DFT results

* NbOI₂-type NbOCl₂ monolayer, at +4% strain along the metal-oxygen chain axis with the other axis held, uniform polarization reversal at fixed lattice, at the transition state: r2SCAN+rVV10 (remark: not checked against measurements) shortest Nb–O interatomic distance for Nb with 6 neighbours 1.77 Å, largest Nb-O separation within the 6-atom coordination shell of Nb 2.25 Å, shortest Nb–Cl interatomic distance for Nb with 6 neighbours 2.44 Å, largest Nb-Cl separation within the 6-atom coordination shell of Nb 2.52 Å